Computed values

IrRhHf2 in Cmcm by r²SCAN -> V/N 17.8 Å3/atom
U3PaK4O12 in Im-3m by r²SCAN+U -> average Bader volume per K atom 18.5 Å³, average Bader volume per Pa atom 15.6 Å³, average Bader volume per U atom 15.4 Å³, average Bader volume per O atom 15.6 Å³
Mg5Ga2 in Ibam by r²SCAN -> electric field gradient V_zz at Ga -1.96 ×10²¹ V/m², electric field gradient asymmetry η at the gallium nucleus 0.16, magnitude of the Ga quadrupole coupling constant 8.12 MHz, Ga NQR frequency ν_NQR (highest line) 4.08 MHz
CuH3IO6·H2O in P212121 by r²SCAN+rVV10 -> average QTAIM charge of Cu 1.28 e, average QTAIM charge of H 0.65 e, average QTAIM charge of I 3.64 e, average QTAIM charge of O -1.17 e
W3ZnK4O12 in P-1 by r²SCAN -> number of electrons in occupied 3p states per K atom 6.0, mean energy of the filled potassium 3p states measured from the valence band edge -10.99 eV, number of electrons in occupied 3d states per Zn atom 9.9, mean energy of the filled zinc 3d states measured from the valence band edge -3.77 eV, number of electrons in occupied 5d states per W atom 3.2, mean energy of the filled tungsten 5d states measured from the valence band edge -3.34 eV
Ca3CdC4O12 in R32 by r²SCAN -> average Bader volume per Ca atom 12.1 Å³, average Bader volume per Cd atom 16.3 Å³, average Bader volume per C atom 3.2 Å³, average Bader volume per O atom 15.2 Å³
Mg3Zn2Ga in P4/mmm by r²SCAN -> V/N 17.8 Å3/atom
RaGdAgSe3 in Cmcm by r²SCAN+rVV10 -> Gd-projected spin moment magnitude from a calculation with spin-orbit coupling 6.96 μ_B
In3Zn3Zr2 in Pmmm by r²SCAN -> number of electrons in occupied 5p states per In atom 2.5, centre of gravity of the occupied In 5p states with respect to the Fermi energy -3.39 eV
C24H28B2CaN16O2 in P-1 by r²SCAN+SOC -> spin-orbit-induced spin splitting in the valence band 0.00 meV, k-linear spin-splitting coefficient of the valence band 0.00 eV Å, magnitude of the conduction-band spin splitting 0.00 meV, conduction-band spin-splitting coefficient α 0.00 eV Å
Ti4MnIr in P4/mmm by r²SCAN -> Re ε_r at 633 nm wavelength 5.4, ε_2 at 633 nm 29
Au5Mg4Ge in P4/mmm by r²SCAN -> width of the hyperbolic region 0.00 eV, average imaginary part of the interband relative permittivity (800–2500 nm) 56